First-principles data

gaseous Mo(allyl)3, name: tris(allyl)molybdenum; PBE0-D3(BJ)//ωB97X-D3(BJ) (remark: not checked against measurements; a ground state's spin is unsure); adiabatic ionization energy: 6.36 eV
gaseous C2F3Cl, name: chlorotrifluoroethylene; r²SCAN-D4//ωB97X-D3(BJ); adiabatic ionization energy: 9.28 eV
gaseous ReO2Me, name: methyldioxorhenium; PBE0-D3(BJ)//ωB97X-D3(BJ) (remark: not checked against measurements); adiabatic ionization energy: 8.84 eV; electron affinity at the fixed neutral geometry: 1.46 eV; EA (adiabatic): 2.08 eV; vertical detachment energy of the anion: 2.28 eV
gaseous SiH3CHSiH2CH3; ωB97M-V//ωB97X-D3(BJ) (remark: not checked against measurements); adiabatic ionisation energy to the rearranged cation: 5.89 eV
gaseous NCl, name: nitrogen monochloride; B2GP-PLYP-D3(BJ)//ωB97X-D3(BJ) (remark: not checked against measurements); adiabatic ionization energy: 10.85 eV; electron affinity at the fixed neutral geometry: 0.44 eV
gaseous GaCl2Br, name: bromodichlorogallium; CCSD(T)//ωB97X-D3(BJ) (remark: not checked against measurements); adiabatic ionization energy: 10.93 eV; electron affinity at the fixed neutral geometry: 0.55 eV; EA (adiabatic): 1.91 eV; vertical detachment energy of the anion: 3.19 eV
gaseous Mo(cod)(CO)4, name: tetracarbonyl(1,5-cyclooctadiene)molybdenum; ωB97M-V//ωB97X-D3(BJ) (remark: not checked against measurements; far from the other functionals); adiabatic ionization energy: 6.79 eV
gaseous Hf(SiMe3)(OMe)2, name: dimethoxo(trimethylsilyl)hafnium; ωB97M-V//ωB97X-D3(BJ) (remark: not checked against measurements); adiabatic ionization energy: 5.63 eV
gaseous RuCl3(NH2), name: amidotrichlororuthenium; B2GP-PLYP-D3(BJ)//ωB97X-D3(BJ) (remark: not checked against measurements); adiabatic ionization energy: 8.79 eV; electron affinity at the fixed neutral geometry: 1.96 eV
gaseous Rh(OH2), name: aquarhodium; ωB97M-V//ωB97X-D3(BJ) (remark: not checked against measurements; a ground state's spin is unsure; a structure keeps a stray imaginary mode); adiabatic ionization energy: 6.20 eV
gaseous SiF2Cl, name: chlorodifluorosilyl radical; PBE0-D3(BJ)//ωB97X-D3(BJ); adiabatic ionization energy: 8.67 eV
gaseous i-C3F7, name: heptafluoroisopropyl radical; B2GP-PLYP-D3(BJ)//ωB97X-D3(BJ); adiabatic ionization energy: 10.05 eV; EA (adiabatic): 2.49 eV
gaseous PHCl2, name: dichlorophosphine; CCSD(T)//ωB97X-D3(BJ) (remark: not checked against measurements); adiabatic ionization energy: 9.66 eV; EA (adiabatic): 1.28 eV; vertical detachment energy of the anion: 3.75 eV
gaseous CF3CF2CH2; ωB97M-V//ωB97X-D3(BJ) (remark: not checked against measurements); adiabatic ionisation energy to the rearranged cation: 8.04 eV
gaseous RuI2(CO), name: carbonyldiiodoruthenium; B2GP-PLYP-D3(BJ)//ωB97X-D3(BJ) (remark: not checked against measurements; a ground state's spin is unsure); adiabatic ionization energy: 8.23 eV
gaseous Zn(NEtMe), name: (ethylmethylamido)zinc; CCSD(T)//ωB97X-D3(BJ) (remark: not checked against measurements; the ion is at best metastable); adiabatic ionization energy: 7.30 eV
gaseous HfF4(CO), name: carbonyltetrafluorohafnium; PBE0-D3(BJ)//ωB97X-D3(BJ) (remark: not checked against measurements; DFT may falsely share the charge between the ion's pieces); adiabatic ionization potential (cation consists of loosely bound fragments): 12.11 eV
gaseous CH, name: methylidyne; B2GP-PLYP-D3(BJ)//ωB97X-D3(BJ); adiabatic ionization energy: 10.78 eV; EA (adiabatic): 1.19 eV
gaseous BCl2(NMe2), name: dichloro(dimethylamino)borane; ωB97M-V//ωB97X-D3(BJ) (remark: not checked against measurements); adiabatic ionization energy: 9.10 eV
gaseous PtBr2, name: platinum dibromide; CCSD(T)//ωB97X-D3(BJ) (remark: not checked against measurements; a ground state's spin is unsure); adiabatic ionization energy: 10.05 eV
gaseous Ti(vinyl)Cl3, name: trichloro(vinyl)titanium; ωB97M-V//ωB97X-D3(BJ) (remark: not checked against measurements; unsure, as CCSD(T) disagrees); adiabatic ionisation energy to the rearranged cation: 8.77 eV
gaseous VCl3(NMe2), name: trichloro(dimethylamido)vanadium; ωB97M-V//ωB97X-D3(BJ) (remark: not checked against measurements; the double hybrid and the other functionals disagree); adiabatic ionization energy: 8.59 eV
gaseous Al(iPr), name: isopropylaluminium; r²SCAN-D4//ωB97X-D3(BJ); adiabatic ionization energy: 6.99 eV
gaseous GaH2Et, name: ethyldihydridogallium; B2GP-PLYP-D3(BJ)//ωB97X-D3(BJ) (remark: not checked against measurements); adiabatic ionization energy: 8.72 eV; EA (adiabatic): 0.08 eV; vertical detachment energy of the anion: 0.74 eV